First-principles data

| compound | space group | case | theory | remark | substitution energy [eV] |
|---|---|---|---|---|---|
| PbSe₂ (lead diselenide) | I4/mcm, no. 140 | Ge replacing Se, 1 of 16 replaced | DFT-r2SCAN | - | 1.6 |
| ordered AlAs₀.₃₇₅Sb₀.₆₂₅ | Pm, no. 6 | Bi replacing Sb (site 2 of 4), 1 of 20 replaced | optB86b-vdW | doubtful: it includes the strain energy of another functional's geometry | 0.5 |
| MoZrHfN₃ | P6₃mc, no. 186 | C replacing N (next to 3 Hf and 3 Mo), 1 of 24 replaced | DFT-PBEsol | - | 0.8 |
| Zn₃PdBa₄ | Pmm2, no. 25 | In replacing Zn (site 3 of 3), 1 of 12 replaced | DFT-r2SCAN | - | -0.7 |
| Al₂InSc₃N₆ | Pmmm, no. 47 | Sn replacing Al, 1 of 8 replaced | DFT-HSE06 | doubtful: it includes the strain energy of another functional's geometry | 4.0 |
| Ni₃Sc₃Mg₂ | P6₃/mcm, no. 193 | Au replacing Ni, 1 of 12 replaced | MACE-MPA-0 (machine-learned potential) | - | -0.7 |
| ScFe4P2 | P42/mnm | Pt substituting for Fe, 1 in 16 | DFT-r2SCAN | - | -0.4 |
| TiSr₃O₅ | I4/mcm, no. 140 | Rb replacing Sr (10-fold site), 1 of 12 replaced | WC | doubtful: it includes the strain energy of another functional's geometry | 3.5 |
| HfTe5 | Cmcm | W substituting for Hf, 1 in 6 | r2SCAN+rVV10 | - | 3.8 |
| CuTa2O6 | Immm | Li substituting for Cu (site 2 of 2), 1 in 4 | DFT-PBEsol | - | -2.5 |
| TiTe (titanium monotelluride) | Pnma, no. 62 | Cl replacing Te, 1 of 16 replaced | DFT-PBEsol | - | 0.1 |
| ThNa₂Rb₂O₄ | C2/m, no. 12 | Ca replacing Na, 1 of 6 replaced | DFT-HSE06 | doubtful: it includes the strain energy of another functional's geometry | -1.1 |
| ordered ScAs₀.₅Sb₀.₅ | R-3m, no. 166 | Sn replacing Sb, 1 of 7 replaced | DFT-PBEsol | - | 1.1 |
| Y3ZnAl2 | P4/mmm | Si substituting for Al, 1 in 8 | SevenNet-l3i5 (machine-learned potential) | - | -0.5 |
| SnAl₅Sr₅ | P-6m2, no. 187 | Hg replacing Al (3-fold site), 1 of 20 replaced | PET-MAD-S 1.6 (machine-learned potential) | - | -0.3 |
| MnSe | Pmm2 | Cr substituting for Mn (7-fold site), 1 in 12 | DFT-r2SCAN | - | 0.6 |